Simulation summary

| Compound | Case | Theory | Remark | net Ir atom uptake per ALD cycle at 200 °C [atoms/nm²] |
|---|---|---|---|---|
| thermal ALD of Ir on Ir(111) using Ir(CH2CHCH2)3 and N2O | doses: 10 Pa for 2 s then 100 Pa for 10 s, with 5 s purges | a mean-field microkinetic model on rev-vdW-DF2 (worse than guessing on published processes) | this model missed its lab check; the precursor already loosens a ligand as it lands; the model has no sink for the precursor's carbon, so any that stays limits growth; self-limited growth, with solid C favoured | 1.6 |